Calculated properties

- α-As2Te3 (C2/m): HSE06+D3 calculated band gap 0.75 eV [experiment: band gap 1.0 eV (298 K)]
- CsLuRuH6 (F-43m): r2SCAN calculated band gap 2.20 eV
- SrB2PtO6 (R-3): HSE06 calculated band gap 4.05 eV
- Sc3ZrCu2 (P4/mmm), -2.4% biaxial strain in the (001) plane: LDA (VWN) calculated band gap 0.00 eV
- Pb₅S₄Te (R3̄m): HISS calculated band gap 1.00 eV
- antifluorite sodium sulfide (Fm3̄m): TPSS calculated band gap 2.76 eV
- W2Nb2GeSi7 (P4mm): HSE12 calculated band gap 0.00 eV
- cobalt pyrophosphate (Co₂P₂O₇) (C2/m): evGW@r²SCAN calculated band gap 6.38 eV
- Mg₃ZnIn₂ (P4/mmm): PBEsol calculated band gap 0.00 eV
- InB₃N₄ (P4̄m2): HSE06 calculated band gap 2.85 eV
- delafossite copper aluminum oxide (R3̄m), uniaxial strain ∥ [0001]: +1%: LDA calculated band gap 1.84 eV
- Sc3AlB8 (P6/mmm): SCAN calculated band gap 0.00 eV
- CdHgZn₂Se₄ (P4̄2m), sheared by +1.5% between the [110] and [001] axes: HSE06 calculated band gap 1.28 eV
- CuSiP₂ (P4̄m2): HSE06 calculated band gap 0.00 eV
- Hf₄Pd (I4/mmm): optB86b-vdW calculated band gap 0.00 eV
- Ba4SeS3I4 (C2): r2SCAN calculated band gap 1.39 eV
- gallium arsenide (GaAs): MS2 calculated band gap 0.85 eV [experiment: band gap 1.42 eV (300 K)]
- CaMgSc₄In₆ (C2/m): HSE06 calculated band gap 0.00 eV
- RuNiCu (P4mm): HSE06 (remark: doubtful: it relaxed to a cell whose proportions differ from the given one's by over 8%) calculated band gap 0.00 eV
- Ba₂ZnSi (R3m), same cell size and shape as Ba₂AuSi: HSE06 calculated band gap 0.00 eV
- Na2TaBiO6 (R3), +1.6% biaxial strain in the (10-10) plane, other dimensions held: HSE06 calculated band gap 2.41 eV
- V₂Mn₃ (I4/mmm): AM05 calculated band gap 0.00 eV
- Pd5Sn7 (I4mm), -1.5% uniaxial strain along [100]: HSE06 calculated band gap 0.00 eV
- Sn2PtS6 (P-3m1): HISS calculated band gap 1.93 eV